- Ru$_{3}$Co$_{5}$ (#35), neutral point defect $\mathrm{Vac_{Co}}$ (next to 8 Co and 4 Ru), 32-atom cell: GGA-PBEsol density of states N(E) averaged over approximately E$_{F}$ ± 0.4 eV 1.341 states/eV per atom, spin polarization near the Fermi level 1.38 %, net spin magnetic moment per cell 18.98 μB, highest spin moment of any atom 1.204 μB
- NiAl5 (I4/mcm): optB86b-vdW density of states N(E) averaged over approximately E$_{F}$ ± 0.4 eV 0.285 states/eV per atom
- W$_{2}$MoAl$_{8}$ (#12), point defect $\mathrm{Hg_{Al}}$ (next to 7 Al and 5 W), 1 in 24: r2SCAN+SOC (remark: doubtful: the average over energy may be far from the value at the Fermi level itself, and can even change the other way) density of states N(E) averaged over approximately E$_{F}$ ± 0.4 eV 0.199 states/eV per atom
- MgAuBiTe$_{3}$ (#11): HSE12s density of states N(E) averaged over approximately E$_{F}$ ± 0.4 eV 0.188 states/eV per atom
- Sc5Se4S (I4/m): LDA density of states N(E) averaged over approximately E$_{F}$ ± 0.4 eV 0.532 states/eV per atom
- Ge$_{5}$Si$_{3}$C$_{6}$ (#1), neutral point defect $\mathrm{Ge_{i}}$, 28-atom cell: r2SCAN+D3(BJ)-ATM density of states N(E) averaged over approximately E$_{F}$ ± 0.4 eV 0.092 states/eV per atom
- ZrIr$_{2}$Pt (#123): TM density of states N(E) averaged over approximately E$_{F}$ ± 0.4 eV 0.531 states/eV per atom
- CuNiP (#216), point defect $\mathrm{Zn_{Ni}}$, 1 in 8: optB88-vdW density of states N(E) averaged over approximately E$_{F}$ ± 0.4 eV 0.559 states/eV per atom